First-principles data

Formula	Space group	Functional	Crystallographic density Dx [g/cm^3]	Average distance from each atom to its closest neighbor [Å]	Unit-cell parameter a [Å]	c-axis lattice parameter [Å]	Mean distance between the bismuth site and the 4 closest atoms [Å]
B6PBi3Sb2	P3m1	DFT-r2SCAN	7.319	2.229	3.725	18.25	2.327